Calculated properties

Compound	Space group	System	Theory	Remark	Result	expt.
indium(III) phosphide	-	Cu(In) center, net spin 2 μB at charge 0 and 1 μB at charge -1	r2SCAN	this method missed its lab check	(0/−) acceptor level above the valence band 0.23 eV; (0/−) acceptor level below the conduction band 0.80 eV	InP (F-43m): defect level above the valence band = 0.06 eV (for Cu, acceptor)
partially F-substituted Ge(100)-(2×1):Cl (one Cl per dimer atom, 3.1 Cl nm⁻² exchanged for F)	-	1.28 nm² cell	r2SCAN+rVV10	-	broken back-bond count per simulation cell 0	-
vanadium disilicide	#180	B(i) center, most stable site, B next to 4 Si and 4 V	r2SCAN	-	minimum B-Si distance 1.95 Å; minimum B-V distance 2.46 Å; distance from B to the nearest ideal Si lattice site 1.66 Å	-
amorphous In-Zn mixed oxide with a molar In-to-Zn ratio of 1:1	-	Zn atom (bonded to 4 O at 1.91 to 2.21 Å), defect-free, quenched sample 5	r2SCAN with semicore states	such values missed their lab check; a learned potential made the glass	⁶⁷Zn NQCC (C_Q) 38.1 MHz	-
amorphous In-Ga oxide (In:Ga = 1:5)	-	In atom (bonded to 5 O and 1 H; to 6 O without the defect; 1.86 Å from the defect) at an O vacancy holding one H (charge -1; as H on metal; the missing O was bonded to 1 In and 2 Ga; nearest metals Ga at 1.3 Å, Ga at 1.8 Å, In at 2.4 Å, Ga at 3.1 Å and Ga at 3.6 Å)	HSE06 on r2SCAN geometries	such values missed their lab check, which had only other elements; a learned potential made the glass; the structure isn't a minimum in HSE06; it may ionize in a larger cell; metals trap two of the electrons, and in HSE06 such forms are almost never as stable as charge +1; the sign means little, as η is near 1	¹¹⁵In nuclear quadrupole coupling constant (C_Q) -219 MHz	-
SiH(CH3)3 adsorbed on Mo(110) already carrying 10.7 Si adatoms per square nanometre	-	1.12 nm² cell	rev-vdW-DF2	-	intra-adsorbate C–Si bond length 1.88 Å; intra-adsorbate Si–H bond length 1.51 Å	-
dititanium nitride	#136	Ga(N) center	r2SCAN	-	Ga site moment, m(Ga) 0 μB; defect relaxation volume 19.6 Å³; minimum Ga-Ti distance 2.31 Å	-
otherwise unpassivated Si(001)-(2×1) with Ge in the topmost layer	-	reaction SiHCl* → SiCl* + H* (decomposition of an adsorbed fragment; the group's H moves to a surface Ge atom that is bonded to its site) bridging neighbouring atoms of two dimers in one row (Ge and Ge), 2.36 nm² cell	transition-state theory on HSE06-D3(BJ)//r2SCAN+rVV10	r2SCAN+rVV10 missed its lab check on barriers; the reference surface relaxed to a lower form	log₁₀ of the first-order rate constant for barrier crossing at 400 °C, in s⁻¹ 6.0; log₁₀ of the first-order rate constant for barrier crossing at 600 °C, in s⁻¹ 7.7; log₁₀ of the first-order rate constant for barrier crossing at 800 °C, in s⁻¹ 8.8; log₁₀ of the first-order rate constant for barrier crossing at 1000 °C, in s⁻¹ 9.6	-
HfO2	Pca21	Si on Hf's site next to Ti on Hf's site, in its lowest form at each charge	HSE06	the supercell may bias an open shell's anisotropy; not checked against measurements	Fermi level above EV at which the stable charge state changes between 0 and -1, for a hydrostatic volume change of -1.5% 3.906 eV; Fermi level above EV at which the stable charge state changes between 0 and -1, for a hydrostatic volume change of +1.5% 3.885 eV; ε(0/-1) − E_VBM at -2% biaxial (001) strain 3.842 eV; ε(0/-1) − E_VBM at +2% biaxial (001) strain 3.947 eV; Fermi level above EV at which the stable charge state changes between 0 and -1, at -1% strain under uniaxial stress along [100] 3.853 eV; Fermi level above EV at which the stable charge state changes between 0 and -1, at +1% strain under uniaxial stress along [100] 3.932 eV	-
WS2	-	recoiling W atom, 2H polytype, bonded to 6 S, 150-atom cell at 0 K, at r2SCAN+rVV10's lattice, kicked about 3° off [0001], 48° from pointing at a bonded neighbour, on a line that passes 0.2 Å from the S atom 4.7 Å ahead, one trajectory after a recoil of 15.7 eV	HSE06 on r2SCAN geometries	not checked against measurements; run without spin, though a magnetic state lies lower	E_stored (relaxed defect configuration) 9.12 eV	-
amorphous In-Ga-Zn-O (In:Ga:Zn = 3:1:2)	-	In atom (with a share of the trapped electrons; neighbours O at 2.16, 2.23, 2.27, 2.28 and 2.36 Å; nearest metal In at 3.05 Å; 1.74 Å from the defect) at an O vacancy with one H 2.0 Å away (charge -1; as H on metal; the missing O was bonded to 3 In; the metals nearest to the vacant site are In at 1.7 Å, In at 1.7 Å, In at 2.2 Å, Ga at 3.6 Å and Ga at 3.6 Å)	r2SCAN ΔSCF	not checked against measurements; a learned potential made the glass; metals trap two of the electrons, and in HSE06 such forms are almost never as stable as charge +1; without the cell's charged background, about 0.2 eV higher per unit of positive charge	In 3d chemical shift in binding energy, referenced to the average of all In sites in the defect-free film -0.10 eV	-
a regular O atom near the interface of SiO2 on Si0.5Ge0.5(001) strained to Si	-	0.5 Å into the amorphous SiO2 from interface 2, total charge +1, reaction: H in a bond of the channel → H on the interface's O	HSE06	one path at one site in one model; more than one step, with one saddle converged; not checked against measurements	barrier for the forward reaction 1.41 eV; reverse activation energy 1.18 eV	-
amorphous In-Zn mixed oxide with a molar In-to-Zn ratio of 1:2	-	O atom (of a hydroxyl; neighbours Zn at 2.00 Å (which has 4 O), In at 2.17 Å (6 O), In at 2.24 Å (6 O); H at 1.020 Å; 1.02 Å from the defect) at interstitial H (charge +1; as a hydroxyl; nearest metals Zn at 2.3 Å, Zn at 2.4 Å, In at 2.4 Å, Zn at 2.4 Å and In at 2.8 Å), 1 eV broadening, energy scale calibrated to ZnO's measured peak	r2SCAN with half a core hole	not checked against measurements; a learned potential made the glass	O K-edge XAS peak cross-section (1st of 2 peaks) 0.73 Mb; O K-edge absorption cross section at the 2nd of 2 peaks 1.54 Mb	-
aluminum nitride	-	(Ga(Al) + Si(Al)) complex, charge +1, C1 symmetry, atom: the defect's Si, with 4 N as neighbours	HSE06 at r2SCAN's lattice	-	Einstein frequency along the stiffest axis (all other atoms fixed) 564 cm^-1	-
zinc(II) oxide	-	Mo(Zn) center, charge +3, 1 unpaired electron, no free-carrier scattering, 1e20 defects/cm³, averaged over directions	r2SCAN + T-matrix and Boltzmann transport	this method missed its lab check on dopants that give free carriers; the defect's scattering is probably a little low; leaves out scattering by the defect's spin or reorientation	reduction in lattice thermal conductivity at 300 K 54 %; added lattice thermal resistivity Δ(1/κL) at 300 K 24 m K/kW	-
gaseous NbCl4(OiPr)	-	name: tetrachloro(isopropoxo)niobium	binary-encounter-Bethe (BEB) theory on G0W0 levels//ωB97X-D3(BJ)	not checked against measurements	electron-impact total ionization cross section (TICS) at 12 eV 0.456 Å²; electron-impact total ionization cross section (TICS) at 15 eV 3.62 Å²; electron-impact total ionization cross section (TICS) at 20 eV 10.3 Å²; electron-impact total ionization cross section (TICS) at 30 eV 19.5 Å²; electron-impact total ionization cross section (TICS) at 50 eV 26.8 Å²; electron-impact total ionization cross section (TICS) at 70 eV 28.2 Å²	-
bare (111)-oriented rhodium surface	-	N atom (bonded to 3 C and Al) of intact adsorbed AlH3(NMe3), coverage 1.01 per nm²	r2SCAN ΔSCF on r2SCAN+rVV10 geometries	its lab check passed, but had no case like this; partly dissociated, with a bond stretched by over 18%; the hole is probably overscreened in this small cell	binding energy of the N 1s photoemission line (zero at the Fermi level, calibrated using one measured line) 402.25 eV	-
Sc-doped m-HfO2 (P21/c), 12.5 cat% Sc, with 3.12% compensating O vacancies	-	clamped to the polar phase's (001) plane at 0% biaxial strain, in its own lowest orientation, one quasi-random Hf28Sc4O62 cell	r2SCAN+rVV10	not checked against measurements	ΔE relative to the polar Pca2_1 film -33.6 meV per formula unit	-
reaction Si2H6* → 2 SiH3* on Ni-terminated δ-Ni2Si(100) (axes b < a < c) precovered with 5.7 CO per nm²	-	1.05 nm² cell	rev-vdW-DF2	not checked against measurements; an adsorbate has partly split; it may split as it lands; the layer rearranges into a higher form than its reference, and a lower one may exist	reaction energy at infinite separation of the adsorbed species -0.86 eV	-
GaF3(01-12) with one added GaF3 unit	-	ligand transfer F* + SiCl2(CH3)2 → Cl* + SiFCl(CH3)2, which hands Cl to the added Ga atom (originally bonded to 6 F), 2.01 nm² cell	HSE06-D3(BJ)//r2SCAN+rVV10	not checked against measurements; includes a rearrangement after desorption; the product has a lower form	energy change on desorption of the gaseous product -0.15 eV	-
hydroxylated β-Ga2O3(010), with 5.8 terminal OH and 5.8 bridging OH per nm²	-	reaction O-SnMe3* + H2O → O-SnMe2(OH)* + CH4 (co-reactant's ligand exchange; following O-H* + SnMe4 → O-SnMe3* + CH4; the grafted Sn is bonded to one O of the surface), 1.37 nm² cell	r2SCAN+rVV10	this method missed its lab check on barriers	barrier height referenced to the adsorbed state 1.37 eV; transition state energy with respect to the isolated reactants 0.35 eV; barrier for the back reaction of the adsorbed products 1.63 eV	-
the reaction Ni(iPr-dad)2* → Ni(CH3CH(CH3)NCHCHNC(CH3)CH3)(iPr-dad)* + H* on Al/Ni-terminated NiAl(110) precovered with 1.8 CH3CH(CH2)CH3 per nm²	-	1.64 nm² cell, iPr-dad: 1,4-diisopropyl-1,4-diazabutadiene	r2SCAN+rVV10//rev-vdW-DF2	the same calculation in rev-vdW-DF2 missed its lab check on clean surfaces' barriers	forward activation barrier from the adsorbed reactant 0.85 eV; ETS(covered) − ETS(clean), both relative to the gas phase 0.53 eV	-
amorphous Ga-Zn oxide (Ga:Zn = 5:1)	-	O atom (bonded to 3 Ga; 3.29 Å from the defect) at an O vacancy with one H 3.9 Å away (charge -1; as H on metal; the missing O was bonded to 2 Ga and 2 Zn; the metals nearest to the vacant site are Ga at 1.4 Å, Ga at 1.7 Å, Ga at 2.1 Å, Ga at 3.0 Å and Ga at 3.6 Å)	r2SCAN	such values missed their lab check; a learned potential made the glass; metals trap two of the electrons	¹⁷O quadrupolar coupling constant C_Q 5.35 MHz; electric-field-gradient (EFG) asymmetry η 0.36	-
nitrided SiO2/4H-SiC(11-20)	-	Si atom (bonded to 1 H at 1.79 Å and 3 C at 1.83 to 1.86 Å; bonded to the added H; 3.9 Å into the 4H-SiC from the interface) at interstitial H (charge +1; 3.3 Å into the 4H-SiC from the interface) in a stack	r2SCAN ΔSCF on HSE06 geometries	atoms' shifts narrowly missed their lab check; one small model of the interface; the frozen core made Si's shifts 12% too large in test molecules	Si 2p chemical shift relative to the same atom in the absence of the defect 1.11 eV	-
bare MgO(100)	-	N atom (bonded to 2 C and Si, and to Mg of the surface) of intact adsorbed SiH3(NMe2), coverage 0.71 per nm²	HSE06 ΔSCF on r2SCAN+rVV10 geometries	not checked against measurements	core-level N 1s binding-energy shift (relative to N bonded to 2 C and Si in gaseous SiH3(NMe2)) -1.33 eV	-
monoclinic zirconium oxide	-	(Hf(Zr) + Y(Zr)) complex, charge +1, spin 1, about C1 symmetry, nucleus: O with 3 Zr at 2.07 to 2.17 Å, 2.67 Å from the atom with the most spin	r2SCAN on HSE06 geometries	in a test radical the isotropic part was over 25% off the all-electron value	isotropic part of the ¹⁷O hyperfine tensor -6.83 MHz; electron–nuclear dipolar coupling constant T for ¹⁷O (A∥ = A_iso + 2T) -6.62 MHz	-
NbAl3	I4/mmm	Na migration by the vacancy mechanism, on Al's site, paired with a vacancy of Al	r2SCAN	not checked against measurements; an upper bound; activation energies built on it missed their lab check	in-plane migration barrier, (001) plane 1.43 eV; upper bound on the migration barrier for three-dimensional diffusion 1.90 eV; maximum saddle-point energy of the dopant-moving jumps, with the lowest dopant–vacancy pair as zero 0.69 eV	-
amorphous SiO2 between Ru(0001) electrodes with 1.1 more O per nm²	-	Ru atom (bonded to 1 O at 1.93 Å and 9 Ru at 2.55 to 2.75 Å; bonded to the added O; 4.1 Å into the electrode from the electrode's other outer plane) at interstitial O (3.5 Å into the electrode from the electrode's outer plane) in a stack	r2SCAN	one small model of the interface	Bader charge on Ru in the ground state 0.25 e	-
Ir(CH2CHCH2)3* → Ir(CH2CHCH2)2(CH2CHCH)* + H* on Ir(111) precovered with 5.6 CO/nm²	-	1.61 nm² cell	RPBE//rev-vdW-DF2	the barrier may be too high, as the path starts above the reactants' lowest state; the clean surface was searched harder than the layer; it binds differently on the clean surface	ETS(covered) − ETS(clean), both relative to the gas phase 0.76 eV	-
zinc(II) selenide	-	As(Zn) center, charge +1, no free-carrier scattering, 1e20 defects/cm³	HSE06 (partly with r2SCAN force constants) + T-matrix and Boltzmann transport	the same calculation in r2SCAN missed its lab check on dopants that give free carriers; the defect's scattering is probably a little low; from a small supercell, whose images affect the defect strongly	mean defect-induced phonon scattering rate at 0.5 THz 0.62 ns⁻¹; mean defect-induced phonon scattering rate at 1 THz 26 ns⁻¹; mean defect-induced phonon scattering rate at 1.5 THz 130 ns⁻¹; mean defect-induced phonon scattering rate at 2 THz 52 ns⁻¹; mean defect-induced phonon scattering rate at 3 THz 26 ns⁻¹	-
gas-phase dissociation PdF(acac)⁻ → Pd(acac)⁻ + F	-	acac: acetylacetonato	ωB97M-V//ωB97X-D3(BJ)	not checked against measurements	D(0 K) 4.91 eV	-
perovskite SrZrO3 with 1 In for Zr and 1 Ta for Zr in 8 formula units	-	lowest arrangement found, stress-free, space group P-1, pseudocubic axes a ≤ b ≤ c, single domain at 0 K and fixed strain	r2SCAN+rVV10 with PBEsol's Born charges and ε∞	this method missed its lab check	average static dielectric constant 34.6; static dielectric constant along a 36.8; static relative permittivity along the b axis 35.7; static dielectric constant along c 31.2	-